Calculated properties

crystal & symmetry & case & theory & remark & result \\
\hline
Mg3Cd5Te8 & Amm2 & Amm2 order with 54% unlike pairs & DFT (PBE) & - & hole mass (harmonic mean over directions) 0.254 m_e \\
2H-CuInO2 & P63/mmc & +1.6% biaxial strain in the (11-20) plane & DFT (PBEsol) & doubtful: the gap is so narrow that the bands may be inverted & mean electron mass 0.47 m_e \\
NaYPd$_{10}$ & No. 191 & +1.6% uniaxial strain along [0001] & SevenNet-l3i5 (machine-learned potential) & - & volume 18.5 Å³/atom \\
AuSn$_{2}$Sb$_{2}$ & No. 41 & +2% biaxial strain in the (001) plane & DFT (PBEsol) & - & longest distance from Au to its first shell of neighbours 3.013 Å; strain normal to the (001) plane -2.061 % \\
hexagonal close-packed rhenium & - & - & vdW-DF-C09 & - & resistivity times mean free path, ρλ (in the basal plane) 6.724 10⁻¹⁶ Ω m²; resistivity times mean free path, ρλ (along c) 4.429 10⁻¹⁶ Ω m² \\
Ce2RuAlO6 & P4/mmm & at 2.5 GPa & DFT (PBEsol) & - & net moment 0.12 μB/atom \\
VTaO$_{4}$ & No. 36 & at 5 GPa & DFT (PBE) & - & largest spin moment on one atom 2.117 μB \\
CdSiN$_{2}$ & No. 160 & - & r2SCAN meta-GGA & doubtful: it includes the strain energy of another functional's geometry & energy of formation -0.18 eV/atom \\